Calculated properties

| Formula | Space group | System | Method | Remark | Result |
|---|---|---|---|---|---|
| La2ScFeO6 | P4/mmm | - | SCAN | - | N(E) within ~0.2 eV of E<sub>F</sub> 0.119 states/eV per atom; spin polarization P close to the Fermi level 35.19 % |
| rhombohedral Hg<sub>2</sub>BiCl | R3m | - | SCAN | - | N(E) within ~0.2 eV of E<sub>F</sub> 0.190 states/eV per atom; mean Fermi velocity ⟨v<sub>F</sub>⟩ 3.371 10⁵ m/s |
| tetragonal NaPb | P4/mmm | - | PBEsol | - | N(E) within ~0.2 eV of E<sub>F</sub> 0.456 states/eV per atom; mean Fermi velocity ⟨v<sub>F</sub>⟩ 10.52 10⁵ m/s |
| Ga2NAs | R3m | -0.75% uniaxial strain along [1-100] | PBEsol | - | N(E) within ~0.2 eV of E<sub>F</sub> 0.135 states/eV per atom |
| trigonal MoSiC<sub>2</sub> | P3m1 | +2.4% biaxial strain parallel to (0001) | PBE | - | N(E) within ~0.2 eV of E<sub>F</sub> 0.318 states/eV per atom; mean Fermi velocity ⟨v<sub>F</sub>⟩ 3.276 10⁵ m/s; strain energy 17.63 meV atom⁻¹; mean in-plane stress σ<sub>∥</sub> (positive = tensile) 9.549 GPa |
| Sc3GaC | Pm-3m | - | PBEsol | doubtful | N(E) within ~0.2 eV of E<sub>F</sub> 0.169 states/eV per atom |
| trigonal Pt<sub>3</sub>TeSe<sub>5</sub> | P3m1 | - | PBE+D3(BJ) | doubtful: the average over energy may be far from the value at the Fermi level itself, and can even change the other way | N(E) within ~0.2 eV of E<sub>F</sub> 0.290 states/eV per atom |
| cubic TaHg<sub>3</sub> | Pm-3m | - | PBE | doubtful | N(E) within ~0.2 eV of E<sub>F</sub> 0.339 states/eV per atom; mean Fermi velocity ⟨v<sub>F</sub>⟩ 5.960 10⁵ m/s |